| Crystal | Space group | Theory | Result |
|---|---|---|---|
| monoclinic La3Pd4Ge2 | C2/m | r2SCAN | single-crystal elastic constant C11 113 GPa; single-crystal elastic constant C12 77.9 GPa; single-crystal elastic constant C13 73.1 GPa; single-crystal elastic constant C22 147 GPa; single-crystal elastic constant C23 82.1 GPa; single-crystal elastic constant C33 110 GPa |
| tetragonal Ni7GaAs2 | I4/mmm | r2SCAN | single-crystal elastic constant C11 244 GPa; single-crystal elastic constant C12 138 GPa; single-crystal elastic constant C13 160 GPa; single-crystal elastic constant C33 229 GPa; single-crystal elastic constant C44 99.7 GPa; single-crystal elastic constant C66 88.7 GPa |
| monoclinic Au7Al5 | C2/m | r2SCAN | single-crystal elastic constant C46 17.0 GPa |
| tetragonal CaPdN | P42/mmc | r2SCAN | single-crystal elastic constant C11 285 GPa; single-crystal elastic constant C12 85.1 GPa; single-crystal elastic constant C13 46.2 GPa; single-crystal elastic constant C33 117 GPa; single-crystal elastic constant C44 32.8 GPa; single-crystal elastic constant C66 27.5 GPa |
| orthorhombic Ni3PdSi4 | Pmm2 | r2SCAN | single-crystal elastic constant C11 220 GPa; single-crystal elastic constant C12 174 GPa; single-crystal elastic constant C13 128 GPa; single-crystal elastic constant C22 184 GPa; single-crystal elastic constant C23 129 GPa; single-crystal elastic constant C33 396 GPa |
| triclinic C16H14IN3O2 | P1 | r2SCAN+rVV10 | single-crystal elastic constant C11 14.3 GPa; single-crystal elastic constant C12 10.0 GPa; single-crystal elastic constant C13 8.3 GPa; single-crystal elastic constant C22 22.5 GPa; single-crystal elastic constant C23 9.2 GPa; single-crystal elastic constant C33 37.5 GPa |
| monoclinic SrAgScSe3 | C2/m | r2SCAN | single-crystal elastic constant C44 28.3 GPa; single-crystal elastic constant C55 22.1 GPa; single-crystal elastic constant C66 23.7 GPa; single-crystal elastic constant C15 0.7 GPa; single-crystal elastic constant C25 0.2 GPa; single-crystal elastic constant C35 2.0 GPa |
| monoclinic Ba2Gd2Co4O11 | P2/m | r2SCAN+U | single-crystal elastic constant C44 94.3 GPa; single-crystal elastic constant C55 60.8 GPa; single-crystal elastic constant C66 72.9 GPa; single-crystal elastic constant C15 0.2 GPa; single-crystal elastic constant C25 -0.9 GPa; single-crystal elastic constant C35 1.2 GPa |